1. Cs2PoI6 (Fm-3m), (111) surface, 13.5 Å film: HSEsol E_vac − E_VBM 6.50 eV
2. orthorhombic perovskite ZnGeO3, Mg-for-Ge substitution, 1 out of 8: DFT-PBEsol total spin moment per cell 1.968 Bohr magnetons, largest single-site spin moment (m_max) 0.146 Bohr magnetons
3. ZnAgMgSr (R3m), (11-20) surface, film 7.0 angstroms in thickness: DFT-PBEsol work function Φ 3.33 eV
4. RhNb (P2_1/m), (010) surface, film 11.4 angstroms in thickness: HSE03 density of states within about 0.2 eV of the Fermi energy 0.816 states/eV per atom
5. SnGe5 (Cmc2_1), (100) surface, H-terminated 12.3 Å slab: DFT-PBEsol E_vac − E_VBM 4.31 eV
6. Zn2AuMn (I-4m2): hybrid DFT (HSE06) calculated E_gap 0.00 eV
7. Sn4Au2Ni (C2/m), (001) surface, film 11.5 angstroms in thickness: GAM density of states within about 0.2 eV of the Fermi energy 0.445 states/eV per atom
8. PtCr2WN (P4/mmm): DFT (r2SCAN) lattice parameter a 3.948 angstrom, unit-cell edge length c 4.027 angstrom
9. Ga2PtCa (Cmcm), (010) surface, film 5.0 angstroms in thickness: DFT (r2SCAN) (remark: doubtful) density of states within about 0.2 eV of the Fermi energy 0.739 states/eV per atom
10. AuPd2Hf2, (001)-oriented slab, thickness t ≈ 10 Å (ordered-cell indices), Ag substitution at the outermost Au sites: HISS density of states within about 0.2 eV of the Fermi energy 0.486 states/eV per atom
11. IrGe (Pnma): MS0 density of states within about 0.2 eV of the Fermi energy 0.568 states/eV per atom
12. Cu2In3Al (Fmm2): DFT-PBEsol reflectivity R(λ = 589 nm) 81.17 %, RI at 589 nm 2.182, extinction coefficient k at 589 nm 6.019, RI at 193 nm 0.435, extinction coefficient k at 193 nm 1.985
13. Bi3InS6 (Cmc21), Se substituting for S (site 1 of 4), 1 in 24: r2SCAN+D3(BJ) (remark: doubtful: it includes the strain energy of another functional's geometry) substitution energy E_sub 0.29 eV
14. SnAu (P4/mmm), (110) surface, film 9.7 angstroms in thickness: DFT-PBEsol work function Φ 4.40 eV
15. LaBaO (P4/nmm), neutral La antisite on the Ba site, supercell of 24 atoms: DFT (r2SCAN) average outward breathing displacement of the defect's nearest neighbours -0.035 angstrom, maximum displacement of a host atom from its unrelaxed position 0.098 angstrom
16. AlMo2Ti3 (P4/mmm): optB88-vdW density of states within about 0.2 eV of the Fermi energy 1.008 states/eV per atom